Calculated properties

Calculations on the band of the twist of CH2 bonded to C and N (mixed with the wag of CH2 bonded to C and N; the higher in wavenumber of 2 such; one mode per cell) at the reacting site before the step O-H* + (O)2Hf(NEtMe)2* → (O)3Hf(NEtMe)* + HNEtMe (earlier: Hf(NEtMe)4 binds at O-H and loses NEtMe as HNEtMe, then the grafted group loses NEtMe as HNEtMe to another O-H) on SiO2 (amorphous, surface OH: 4.1 nm⁻²) (simulation cell of 1.5 nm²) with GGA-PBEsol (remark: not checked against measurements; one small patch, and a learned potential made the glass; rough, from few k-points) yield an IR intensity per cell summed over both in-plane directions of 6.5 km/mol.
With rev-vdW-DF2, we obtain for the band of the rock of CH3 bonded to Al and Mo (the lower in wavenumber of 2 such; one mode per cell) at the reacting site after the step AlHMe2 → AlMe2* + H* on pristine Mo(110) slab (simulation cell of 1.1 nm²) (remark: not checked against measurements; the product may have lower forms) an infrared band strength per cell for out-of-plane polarisation of 1.2 km/mol.